Computed values

## AgBr₄Fe (P4̄2c)
r2SCAN+U+rVV10 shifted to the HSE06 gap results
ordinary refractive index at 589 nm: 2.21
refractive index n in the crystallographic c direction at λ = 589 nm: 2.30

## Ca₂CsF₇Na₂ (I4/mmm)
r2SCAN shifted to the HSE06 gap results
ordinary refractive index at 589 nm: 1.43
refractive index n in the crystallographic c direction at λ = 589 nm: 1.44

## H₃Mn₂Mo₂NaO₁₀ (C2/m)
r2SCAN+U shifted to the HSE06 gap results
index of refraction along b at a wavelength of 589 nm: 1.97
principal index of refraction at λ = 589 nm with vibration direction 10° from c: 1.99
refractive index at 589 nm in a direction 36° from the a axis: 2.09

## C₁₀H₇O₅W (P1̄)
r2SCAN+rVV10 shifted to the HSE06 gap results
refractive index n at 47° from [010] (λ = 589 nm): 1.99
refractive index at 589 nm in a direction 35° from the a axis: 2.15
principal index of refraction at λ = 589 nm with vibration direction 37° from c: 2.26

## SrI2 (Pbca)
r2SCAN+rVV10 shifted to the HSE06 gap results
refractive index na at 589 nm: 2.02
index of refraction along b at a wavelength of 589 nm: 2.02
refractive index n in the crystallographic c direction at λ = 589 nm: 2.03
experiment: SrI2 (Pbca): refractive index = 2.05 (at 435 nm, Eu-doped)

## BaGeF6 (R-3m)
r2SCAN shifted to the HSE06 gap results
ordinary refractive index at 589 nm: 1.49
refractive index n in the crystallographic c direction at λ = 589 nm: 1.48

## CsLaSe₃Sn (P2₁/m)
r2SCAN+rVV10 shifted to the HSE06 gap results
index of refraction at 589 nm approximately perpendicular to the bc-plane: 2.43
principal index of refraction at λ = 589 nm with vibration direction 8° from c: 2.51
index of refraction along b at a wavelength of 589 nm: 3.72

## Al2S3 (C2/m)
r2SCAN shifted to the HSE06 gap results
index of refraction along b at a wavelength of 589 nm: 2.41
refractive index at 589 nm in a direction 12° from the a axis: 2.43
principal index of refraction at λ = 589 nm with vibration direction 25° from c: 2.44

## Ag₂K₃NaSb₂ (Pm)
r2SCAN+rVV10 shifted to the HSE06 gap results
principal index of refraction at λ = 589 nm with vibration direction 35° from c: 2.98
refractive index at 589 nm in a direction 47° from the a axis: 4.28
index of refraction along b at a wavelength of 589 nm: 4.57

## AlCdGaS₄ (I4̄)
r2SCAN shifted to the HSE06 gap results
ordinary refractive index at 589 nm: 2.34
refractive index n in the crystallographic c direction at λ = 589 nm: 2.32

## BeCa₂P₂ (Cmc2₁)
r2SCAN shifted to the HSE06 gap results
refractive index na at 589 nm: 3.47
index of refraction along b at a wavelength of 589 nm: 3.24
refractive index n in the crystallographic c direction at λ = 589 nm: 3.42

## Br₂FKSn (P2₁/m)
r2SCAN+rVV10 shifted to the HSE06 gap results
principal index of refraction at λ = 589 nm with vibration direction 38° from c: 1.91
refractive index at 589 nm in a direction 19° from the a axis: 2.17
index of refraction along b at a wavelength of 589 nm: 2.29